First-principles data

V(110) grown on LaP(100), coincidence cell 2 / r²SCAN+rVV10 (remark: this method failed a lab check: work of separation) / ideal work of separation (W_sep): 2.83 J m⁻²
CuRhO2(01-12) grown on rhombohedral CuAlO2(01-12) / r²SCAN+rVV10 / ideal work of separation (W_sep): 1.71 J m⁻² / shortest nearest-neighbour distance across the interface: 1.88 Å / interface dipole potential: 0.478 eV
monolayer MoSe2 supported on CoSi2(111) / r²SCAN+rVV10 with HSE06 band edges (remark: this method failed a lab check: a barrier's change between two contacts, against spectra) / φBn: 1.17 eV / φBp: 0.633 eV
RbMnF3(111) grown on hexagonal MoTe2(0001) / r²SCAN+rVV10 / ideal work of separation (W_sep): 0.308 J m⁻² / shortest nearest-neighbour distance across the interface: 2.95 Å / interface dipole potential: 0.432 eV
cubic CdS(110) grown on CuAlTe2(110) / r²SCAN+rVV10 / ideal work of separation (W_sep): 1.13 J m⁻² / shortest nearest-neighbour distance across the interface: 2.26 Å / interface dipole potential: -0.0647 eV
Sb2Te(0001) grown on SiGe(110) / r²SCAN+rVV10 (remark: this method failed a lab check: work of separation) / ideal work of separation (W_sep): 1.01 J m⁻²
Y2O3(110) with a cubic ZnS(110) overlayer / r²SCAN+rVV10 with HSE06 band edges / Ev(film) - Ev(substrate): 1.67 eV / Ec(film) - Ec(substrate): -0.606 eV
InAlN (In content 31.25%)/AlGaN (Al content 75%), (10−10) orientation, at the in-plane lattice constant of Al0.125Ga0.875N / HSE06 + spin-orbit coupling / Ec(second layer) - Ec(first layer): 1.01 eV / calculated band gap Eg of the second layer: 4.60 eV
MgPd(100) grown on Ba2OTe(001) / r²SCAN+rVV10 / shortest nearest-neighbour distance across the interface: 2.70 Å / interface dipole potential: 2.36 eV
YGe(001) grown on MgO(100) / r²SCAN+rVV10 (remark: this method failed a lab check: work of separation) / ideal work of separation (W_sep): 0.651 J m⁻²
Ta2N(10-10) grown on Co2Si(001) / r²SCAN+rVV10 / ideal work of separation (W_sep): 3.89 J m⁻² / shortest nearest-neighbour distance across the interface: 1.91 Å / contact potential difference Φ(film) − Φ(substrate): -0.569 eV
P4/mmm MnIr(112) on Pnma Sb2S3(101), fit 2 / r²SCAN+rVV10 / shortest nearest-neighbour distance across the interface: 2.20 Å / interface dipole potential: -1.46 eV
Pt2B(0001) grown on Cu2O(111) / r²SCAN+rVV10 / shortest nearest-neighbour distance across the interface: 2.05 Å / interface dipole potential: 0.568 eV
CuPd(110) on LiNbO3(11−20) (lithium niobate structure) / r²SCAN+rVV10 / interlayer distance at the interface: 1.81 Å
LaPd3(110) grown on TmAu(110) / r²SCAN+rVV10 / ideal work of separation (W_sep): 3.25 J m⁻² / shortest nearest-neighbour distance across the interface: 2.60 Å / contact potential difference Φ(film) − Φ(substrate): 0.561 eV
NbRh3(100)/CdF2(111) Schottky contact, coincidence cell 3 / r²SCAN+rVV10 with HSE06 band edges (remark: this method failed a lab check: a barrier's change between two metals on one substrate) / φBn: 0.701 eV / φBp: 4.52 eV
TiSe2(0001)/LaSb5O12(10-11) Schottky contact / r²SCAN+rVV10 with HSE06 band edges (remark: this method failed a lab check: a barrier's change between two metals on one substrate) / φBn: 3.30 eV / φBp: 1.40 eV
amorphous Al0.9Nd0.1O0.91N0.39 on GaN / r²SCAN with hybrid band edges (remark: a learned potential made the glass; this method failed a lab check: barrier for electrons; 4f levels left out) / electron barrier height: 1.85 eV
TaC(100) grown on TiSi2(111) [Fddd] / r²SCAN+rVV10 / ideal work of separation (W_sep): 1.57 J m⁻² / shortest nearest-neighbour distance across the interface: 1.84 Å / contact potential difference Φ(film) − Φ(substrate): -0.907 eV
Al(111) grown on Hf3AlN(001) / r²SCAN+rVV10 / ideal work of separation (W_sep): 2.60 J m⁻² / shortest nearest-neighbour distance across the interface: 2.59 Å / contact potential difference Φ(film) − Φ(substrate): 0.151 eV
Ac(111) grown on NaLuS2(0001), coincidence cell 2 / r²SCAN+rVV10 (remark: this method failed a lab check: work of separation) / ideal work of separation (W_sep): 0.755 J m⁻²
BaMg2As2(0001) with a KNbO3(010) overlayer / r²SCAN+rVV10 with HSE06 band edges / Ev(film) - Ev(substrate): -3.47 eV / Ec(film) - Ec(substrate): -1.75 eV
Rh(111)/AlAs(111)A Schottky contact / r²SCAN+rVV10 with HSE06 band edges (remark: this method failed a lab check: a barrier's change between two metals on one substrate) / φBn: 1.12 eV / φBp: 0.861 eV
Fm-3m CaF2(111) on P-3m1 ZrSe2(0001) / r²SCAN+rVV10 with HSE06 band edges / Ev(film) - Ev(substrate): -3.44 eV / Ec(film) - Ec(substrate): 5.21 eV
BaH2(100) grown on Ga2Te5(101), coincidence cell 3 / r²SCAN+rVV10 / ideal work of separation (W_sep): 0.847 J m⁻² / shortest nearest-neighbour distance across the interface: 1.59 Å / interface dipole potential: -0.797 eV
Ti2InN(10-10) grown on BaS(100) / r²SCAN+rVV10 / shortest nearest-neighbour distance across the interface: 2.66 Å / interface dipole potential: 1.04 eV
Pt(111) on ZrO2(001) (baddeleyite structure) / r²SCAN+rVV10 / interlayer distance at the interface: 1.71 Å
Fm-3m TbN(100) on Pm-3m SrTiO3(100) / r²SCAN+rVV10 with HSE06 band edges (remark: 4f levels left out) / Ev(film) - Ev(substrate): 1.87 eV / Ec(film) - Ec(substrate): -0.740 eV
RuO2(101)/Sr2ZnN2(110) Schottky contact / r²SCAN+rVV10 with HSE06 band edges (remark: this method failed a lab check: a barrier's change between two metals on one substrate) / φBn: 1.04 eV / φBp: 0.583 eV
Ge(111) with a BeSiN2(010) overlayer / r²SCAN+rVV10 with HSE06 band edges / Ev(film) - Ev(substrate): -2.80 eV / Ec(film) - Ec(substrate): 3.03 eV
LaP(100) with a MgF2(100) overlayer / r²SCAN+rVV10 with HSE06 band edges / Ev(film) - Ev(substrate): -7.27 eV / Ec(film) - Ec(substrate): 2.29 eV
I4/mmm TaNi2(001) on Fm-3m MgO(100) / r²SCAN+rVV10 with HSE06 band edges (remark: this method failed a lab check: a barrier's change between two metals on one substrate) / φBn: 3.20 eV / φBp: 3.49 eV